Calculated properties

triclinic NCl [P-1, #2] | optPBE-vdW | mean atomic volume: 24.7 A^3/atom